First-principles data

- zinc-blende AlP, Cu at an interstitial site (Cuᵢ), net charge +1 e: HSE06 isotropic on-site force constant of Cu 3.4 eV/Å²
- 3C-SiC (F-43m), interstitial Cu, charge +1: HSE06 isotropic on-site force constant of Cu 15.7 eV/Å²